Calculated properties

## P6/mmm NbB2(0001) on P4/nmm SnO(001)
r2SCAN+rVV10 with HSE06 band edges results
remark: this method failed a lab check: a barrier's change between two metals on one substrate
n-type SBH: 0.0604 eV
p-type SBH: 0.182 eV

## AlInAs2(100) (P-4m2) [zincblende (110)]/MoSe2(0001) (P6_3/mmc) interface, lattice match 2
r2SCAN+rVV10 with HSE06 band edges results
ΔEv (AlInAs2 relative to MoSe2): 0.138 eV
ΔEc (AlInAs2 relative to MoSe2): 0.134 eV

## NaBr(100) (Fm-3m)/Ca2SiO4(100) (Pnma) interface
r2SCAN+rVV10 with HSE06 band edges results
ΔEv (NaBr relative to Ca2SiO4): -0.0142 eV
ΔEc (NaBr relative to Ca2SiO4): -0.607 eV

## Fm-3m Ir(111) on Pnnm InS(010), fit 2
r2SCAN+rVV10 with HSE06 band edges results
remark: this method failed a lab check: a barrier's change between two metals on one substrate
n-type SBH: 0.831 eV
p-type SBH: 1.06 eV